Computed values

Crystal; Space group; System; Functional; Result
Hg3Se3Te4Zn4; R3m; (0001) in-plane biaxial strain of -2%; r2SCAN; volume 28.1 Å³/atom
La3Cu4Al4; I-43m; -; PBEsol; density of states within about 0.4 eV of the Fermi level 0.482 states/eV per atom